Simulation summary

According to r²SCAN, Co1 Pt6 Zn1 (space group P4/mmm, no. 123) has an electrons per atom (filled shells, Co 3d) of 7.5, a band centre from the Fermi level (filled shells, Co 3d) of -2.95 eV, an electrons per atom (filled shells, Pt 5d) of 9.0, a band centre from the Fermi level (filled shells, Pt 5d) of -3.52 eV, an electrons per atom (filled shells, Zn 3d) of 10 and a band centre from the Fermi level (filled shells, Zn 3d) of -7.24 eV.
According to r²SCAN, Cs1 F6 Pt1 Rb1 (space group P-31c, no. 163) has an electrons per atom (filled shells, Cs 5p) of 6.0, a band centre from the valence band top (filled shells, Cs 5p) of -5.98 eV, an electrons per atom (filled shells, Rb 4p) of 6.0, a band centre from the valence band top (filled shells, Rb 4p) of -8.53 eV, an electrons per atom (filled shells, Pt 5d) of 7.4 and a band centre from the valence band top (filled shells, Pt 5d) of -2.97 eV.
According to r²SCAN+rVV10, C13H11NO5 (space group P-1, no. 2) has an electrons per atom (filled shells, N 2p) of 3.4 and a band centre from the valence band top (filled shells, N 2p) of -7.05 eV.
According to r²SCAN, Ge2 La1 Ta1 Ti1 (space group I-4m2, no. 119) has an electrons per atom (filled shells, Ta 5d) of 4.1, a band centre from the Fermi level (filled shells, Ta 5d) of -1.65 eV, an electrons per atom (filled shells, Ge 4s) of 1.3, a band centre from the Fermi level (filled shells, Ge 4s) of -8.76 eV, an electrons per atom (filled shells, Ge 4p) of 3.1 and a band centre from the Fermi level (filled shells, Ge 4p) of -2.64 eV.
According to r²SCAN, Hf1 In3 Ti3 (space group P63/m, no. 176) has an electrons per atom (filled shells, Hf 5d) of 3.2, a band centre from the Fermi level (filled shells, Hf 5d) of -1.92 eV, an electrons per atom (filled shells, Ti 3d) of 2.9, a band centre from the Fermi level (filled shells, Ti 3d) of -1.21 eV, an electrons per atom (filled shells, In 5s) of 1.1 and a band centre from the Fermi level (filled shells, In 5s) of -6.18 eV.
At the r²SCAN level, Pr3 Tl5 (space group Cmcm, no. 63) shows an electrons per atom (filled shells, Pr 5d) of 2.2, a band centre from the Fermi level (filled shells, Pr 5d) of -1.75 eV, an electrons per atom (filled shells, Tl 6s) of 1.3, a band centre from the Fermi level (filled shells, Tl 6s) of -6.46 eV, an electrons per atom (filled shells, Tl 6p) of 1.9 and a band centre from the Fermi level (filled shells, Tl 6p) of -2.05 eV.
At the r²SCAN level, F11 Ga1 Nb2 (space group Ibam, no. 72) shows an electrons per atom (filled shells, Ga 4s) of 1.9, a band centre from the valence band top (filled shells, Ga 4s) of -0.74 eV, an electrons per atom (filled shells, Ga 4p) of 0.3, a band centre from the valence band top (filled shells, Ga 4p) of -4.79 eV, an electrons per atom (filled shells, Nb 4d) of 2.2 and a band centre from the valence band top (filled shells, Nb 4d) of -5.77 eV.
At the r²SCAN level, half-Heusler ScPtSb (space group F-43m) shows an electrons per atom (filled shells, Sb 5p) of 3.7 and a band centre from the valence band top (filled shells, Sb 5p) of -3.82 eV.
At the r²SCAN level, B6 Fe21 Mo2 (space group Fm-3m, no. 225) shows an electrons per atom (filled shells, Mo 4d) of 5.3, a band centre from the Fermi level (filled shells, Mo 4d) of -3.16 eV, an electrons per atom (filled shells, Fe 3d) of 6.7, a band centre from the Fermi level (filled shells, Fe 3d) of -2.81 eV, an electrons per atom (filled shells, B 2p) of 2.9 and a band centre from the Fermi level (filled shells, B 2p) of -4.41 eV.
According to r²SCAN+rVV10, In1 Mn1 S3 Y1 (space group Pnma, no. 62) has an electrons per atom (filled shells, S 3p) of 4.8 and a band centre from the valence band top (filled shells, S 3p) of -2.94 eV.
According to r²SCAN+rVV10, Ag1 Ba8 Bi5 (space group I-4, no. 82) has an electrons per atom (filled shells, Bi 6p) of 4.9 and a band centre from the valence band top (filled shells, Bi 6p) of -0.86 eV.
At the r²SCAN+rVV10 level, PdC10N2H10Cl2 (space group P-1, no. 2) shows an electrons per atom (filled shells, C 2p) of 2.9, a band centre from the valence band top (filled shells, C 2p) of -5.11 eV, an electrons per atom (filled shells, Cl 3p) of 5.6 and a band centre from the valence band top (filled shells, Cl 3p) of -1.64 eV.
At the r²SCAN level, P1 Sc2 Te1 (space group R-3m, no. 166) shows an electrons per atom (filled shells, Te 5p) of 4.7 and a band centre from the Fermi level (filled shells, Te 5p) of -3.84 eV.
At the r²SCAN level, KScTe2O8 (space group C2/c) shows an electrons per atom (filled shells, Te 5p) of 1.3, a band centre from the valence band top (filled shells, Te 5p) of -5.34 eV, an electrons per atom (filled shells, O 2p) of 5.0 and a band centre from the valence band top (filled shells, O 2p) of -2.26 eV.
According to r²SCAN, B1 Co1 La1 N1 (space group P4/nmm, no. 129) has an electrons per atom (filled shells, La 5d) of 1.7, a band centre from the Fermi level (filled shells, La 5d) of -3.13 eV, an electrons per atom (filled shells, La 4f) of 0.2, a band centre from the Fermi level (filled shells, La 4f) of -2.24 eV, an electrons per atom (filled shells, Co 3d) of 7.9 and a band centre from the Fermi level (filled shells, Co 3d) of -1.44 eV.
According to r²SCAN+rVV10, Ce1 S6 Sb3 (space group P21/m, no. 11) has an electrons per atom (filled shells, S 3p) of 4.6 and a band centre from the valence band top (filled shells, S 3p) of -3.62 eV.
According to r²SCAN+rVV10, Rb2 Sc1 Se3 (space group Cmcm, no. 63) has an electrons per atom (filled shells, Rb 4p) of 6.0, a band centre from the Fermi level (filled shells, Rb 4p) of -11.26 eV, an electrons per atom (filled shells, Sc 3d) of 1.7, an electrons per atom (filled shells, Se 4p) of 4.8 and a band centre from the Fermi level (filled shells, Se 4p) of -2.24 eV.
At the r²SCAN+U level, NaCoPO4 (space group Pnma) shows an electrons per atom (filled shells, Co 3d) of 7.2, a band centre from the valence band top (filled shells, Co 3d) of -2.35 eV, an electrons per atom (filled shells, P 3p) of 1.1, a band centre from the valence band top (filled shells, P 3p) of -5.54 eV, an electrons per atom (filled shells, O 2p) of 5.1 and a band centre from the valence band top (filled shells, O 2p) of -3.29 eV.
At the r²SCAN+rVV10 level, Ca4GeBr4 (space group C2/m) shows an electrons per atom (filled shells, Ge 4s) of 1.7, a band centre from the valence band top (filled shells, Ge 4s) of -7.54 eV, an electrons per atom (filled shells, Ge 4p) of 4.6, a band centre from the valence band top (filled shells, Ge 4p) of -1.09 eV, an electrons per atom (filled shells, Br 4p) of 5.7 and a band centre from the valence band top (filled shells, Br 4p) of -5.51 eV.
According to r²SCAN+U, Ga2 I8 Pb1 U1 (space group P2/m, no. 10) has an electrons per atom (filled shells, Pb 6s) of 2.0, a band centre from the valence band top (filled shells, Pb 6s) of -7.57 eV, an electrons per atom (filled shells, Pb 6p) of 1.6, an electrons per atom (filled shells, Ga 4s) of 1.9, a band centre from the valence band top (filled shells, Ga 4s) of -3.50 eV and an electrons per atom (filled shells, Ga 4p) of 1.1.
At the r²SCAN level, Co1 Ni1 Sc2 (space group Amm2, no. 38) shows an electrons per atom (filled shells, Sc 3d) of 1.9, a band centre from the Fermi level (filled shells, Sc 3d) of -1.94 eV, an electrons per atom (filled shells, Co 3d) of 7.9, a band centre from the Fermi level (filled shells, Co 3d) of -2.04 eV, an electrons per atom (filled shells, Ni 3d) of 8.9 and a band centre from the Fermi level (filled shells, Ni 3d) of -2.16 eV.
At the r²SCAN level, Cu12 Ga2 Zn5 (space group C2/m, no. 12) shows an electrons per atom (filled shells, Cu 3d) of 9.8, a band centre from the Fermi level (filled shells, Cu 3d) of -3.31 eV, an electrons per atom (filled shells, Zn 3d) of 10, a band centre from the Fermi level (filled shells, Zn 3d) of -7.71 eV, an electrons per atom (filled shells, Ga 4s) of 1.4 and a band centre from the Fermi level (filled shells, Ga 4s) of -6.89 eV.
At the r²SCAN level, Bi2SF4 (space group P42/mnm) shows an electrons per atom (filled shells, F 2p) of 5.6 and a band centre from the valence band top (filled shells, F 2p) of -3.99 eV.
According to r²SCAN, As2 Ba1 Cu2 (space group I4/mmm, no. 139) has an electrons per atom (filled shells, As 4p) of 4.3 and a band centre from the Fermi level (filled shells, As 4p) of -3.01 eV.
At the r²SCAN level, Gd3ReO8 (space group P21/c) shows an electrons per atom (filled shells, O 2p) of 4.8 and a band centre from the valence band top (filled shells, O 2p) of -2.21 eV.
According to r²SCAN+rVV10, Pd1 Se2 Te1 Y4 (space group P2/m, no. 10) has an electrons per atom (filled shells, Y 4d) of 2.1, a band centre from the Fermi level (filled shells, Y 4d) of -2.96 eV, an electrons per atom (filled shells, Pd 4d) of 9.3, a band centre from the Fermi level (filled shells, Pd 4d) of -3.42 eV, an electrons per atom (filled shells, Te 5s) of 1.6 and a band centre from the Fermi level (filled shells, Te 5s) of -12.71 eV.
According to r²SCAN, Mo2RhPt (space group Pmm2) has an electrons per atom (filled shells, Mo 4d) of 5.2, a band centre from the Fermi level (filled shells, Mo 4d) of -2.69 eV, an electrons per atom (filled shells, Rh 4d) of 8.1, a band centre from the Fermi level (filled shells, Rh 4d) of -3.09 eV, an electrons per atom (filled shells, Pt 5d) of 8.7 and a band centre from the Fermi level (filled shells, Pt 5d) of -4.51 eV.
According to r²SCAN+rVV10, Cs2CdGeS4 (space group Fddd) has an electrons per atom (filled shells, Ge 4p) of 2.2, an electrons per atom (filled shells, S 3p) of 4.9 and a band centre from the valence band top (filled shells, S 3p) of -1.61 eV.
According to r²SCAN, Mn1 Ni1 Si2 (space group Cm, no. 8) has an electrons per atom (filled shells, Mn 3d) of 6.2, a band centre from the Fermi level (filled shells, Mn 3d) of -2.09 eV, an electrons per atom (filled shells, Ni 3d) of 8.9, a band centre from the Fermi level (filled shells, Ni 3d) of -2.84 eV, an electrons per atom (filled shells, Si 3p) of 2.9 and a band centre from the Fermi level (filled shells, Si 3p) of -5.32 eV.
According to r²SCAN+rVV10, Cr2 K2 Mn1 Se6 (space group C2/m, no. 12) has an electrons per atom (filled shells, Se 4p) of 4.7 and a band centre from the valence band top (filled shells, Se 4p) of -2.77 eV.
According to r²SCAN, Ba1 Fe1 P2 Ru1 (space group I-4m2, no. 119) has an electrons per atom (filled shells, P 3p) of 3.9 and a band centre from the Fermi level (filled shells, P 3p) of -4.17 eV.
According to r²SCAN+rVV10, Bi2 In1 Na1 Rb2 (space group Ibam, no. 72) has an electrons per atom (filled shells, Rb 4p) of 6.0, a band centre from the valence band top (filled shells, Rb 4p) of -12.20 eV, an electrons per atom (filled shells, In 5s) of 1.2, a band centre from the valence band top (filled shells, In 5s) of -5.16 eV, an electrons per atom (filled shells, In 5p) of 1.9 and an electrons per atom (filled shells, Bi 6s) of 1.7.